| compound | case | theory | remark | E(s = 1.43 Å) − E_initial [meV per 4-atom cell] | E(s = 1.64 Å) − E_initial [meV per 4-atom cell] | E(s = 1.84 Å) − E_initial [meV per 4-atom cell] |
|---|---|---|---|---|---|---|
| an SnS-type monolayer of SiGeSeTe (Si and Se above, Ge and Te below) | uniform polarization reversal at fixed lattice, s is the path length over all atoms | r2SCAN+rVV10 | not checked against measurements; the gap closes away from the polar form, so it's sensitive to the k-mesh | 247.7 | 71.9 | 0.0 |